Calculated properties

Task: estimate the revTPSS result for orthorhombic K2AgAuZrTe4 [C222, orthorhombic].
Answer: excess enthalpy over a mechanical mixture of C222 K2Ag2ZrTe4 and C222 K2Au2ZrTe4 0.647 meV atom⁻¹